strontianite (SrCO₃) (space group Pnma), (101) facet
functional: r2SCAN+rVV10
remark: about 0.5 eV more on a face of like energy
semilocal EA: 0.81 eV
semi-local DFT ionization potential (IP): 5.90 eV

Ba₃Y₄O₉ (barium yttrium oxide) (space group R3̄), (022̄7) facet
functional: r2SCAN+rVV10
remark: about 0.6 eV more on a face of like energy; the crystal distorts in a learned potential
semilocal EA: 0.06 eV
semi-local DFT ionization potential (IP): 4.18 eV

orthorhombic LaYO₃(100) surface
functional: r2SCAN+rVV10
remark: about 0.3 eV more on a face of like energy
semilocal EA: 0.81 eV
semi-local DFT ionization potential (IP): 5.79 eV

zinc-blende BePo(110) surface (space group F4̄3m)
functional: DFT-r2SCAN
semilocal EA: 2.88 eV
semi-local DFT ionization potential (IP): 4.85 eV